Simulation summary

## AlCsF6Sn (space group P1)
PET-MAD-S 1.6+D3(BJ) (machine-learned potential) results
Hill-averaged shear modulus GH: 12.54 GPa
Young's modulus (Voigt–Reuss–Hill average): 32.48 GPa
isotropic Poisson ratio (VRH): 0.295
polycrystalline P-wave velocity: 3.191 km/s
S-wave velocity of the polycrystalline material: 1.720 km/s
Debye temperature (elastic): 221.9 K

## Mg2O4Sn (space group Pbam)
rigid-ion Morse (force field) results
V/N: 11.2 A^3/atom

## Na2MgZrSe4 (space group P2/m), +0.5% biaxial strain in the (010) plane
GGA-PBEsol results
remark: doubtful
average electronic part of the relative permittivity: 8.144
long-wavelength index of refraction (isotropic average): 2.854

## ordered Si0.5Sn0.5 (space group Imm2), -3% uniaxial strain along [001]
HSE results
calculated Eg (direct): 0.375 eV

## O4SiZn2 (space group I-42m)
GGA-PBEsol results
bulk modulus B: 108 GPa

## ordered Ga0.4Al0.6N (space group Imm2), at 15 GPa
GGA-PBEsol results
V/N: 10.1 A^3/atom

## Ba3Ca4O7 (space group Immm)
HSE results
calculated E_gap: 3.78 eV

## RbLiPtF6 (space group P312)
HSE results
ΔHf: -2.26 eV per atom

## Ta3Pt4Cu (space group Pmmm)
GGA-PBEsol results
near-Fermi-level density of states (DOS, window half-width ≈ 0.2 eV): 0.576 states/eV per atom
Hill-averaged shear modulus GH: 102.7 GPa
Young's modulus (Voigt–Reuss–Hill average): 272.1 GPa
isotropic Poisson ratio (VRH): 0.325
polycrystalline P-wave velocity: 4.593 km/s
S-wave velocity of the polycrystalline material: 2.339 km/s

## La4TeSe3S2 (space group Pm)
PET-OMat-S+D3(BJ) (machine-learned potential) results
bulk modulus B: 30 GPa

## BiO6PbPt (space group P312)
HSE03 results
bulk modulus B: 108 GPa

## HfTa3Ga4Sb4 (space group I4mm)
OFR2 results
ΔHf: -0.22 eV per atom